Computed values

r2SCAN-D4//ωB97X-D3(BJ) gives gaseous CHClI (name: chloroiodomethyl radical) an adiabatic ionization potential of 8.04 eV. B2GP-PLYP-D3(BJ)//ωB97X-D3(BJ) predicts that gaseous GeBr3I (name: tribromoiodogermane) (remark: not checked against measurements) has an adiabatic ionization potential of 9.68 eV and an adiabatic electron affinity of 2.35 eV. B2GP-PLYP-D3(BJ)//ωB97X-D3(BJ) predicts that gaseous MoOS (name: oxosulfidomolybdenum) (remark: not checked against measurements) has an adiabatic ionization potential of 8.07 eV, an electron affinity at the fixed neutral geometry of 1.87 eV, an adiabatic electron affinity of 2.17 eV and a vertical detachment energy of the anion of 2.43 eV. ωB97M-V//ωB97X-D3(BJ) gives gaseous Co(CO)(PF3) (name: carbonyl(trifluorophosphine)cobalt) (remark: not checked against measurements) an adiabatic ionization potential of 6.57 eV. ωB97M-V//ωB97X-D3(BJ) gives gaseous LaCl2(OMe2) (name: dichloro(dimethyl ether)lanthanum) (remark: not checked against measurements) an adiabatic ionization potential of 4.97 eV. r2SCAN-D4//ωB97X-D3(BJ) predicts that gaseous PhSH (name: benzenethiol) has an adiabatic ionization potential of 8.03 eV. B2GP-PLYP-D3(BJ)//ωB97X-D3(BJ) predicts that gaseous ZnEt(nBu) (name: butyl(ethyl)zinc) (remark: not checked against measurements) has an adiabatic ionization potential of 7.99 eV. ωB97M-V//ωB97X-D3(BJ) gives gaseous GaCl(StBu) (name: (tert-butanethiolato)chlorogallium) (remark: not checked against measurements) an adiabatic ionization potential of 6.99 eV.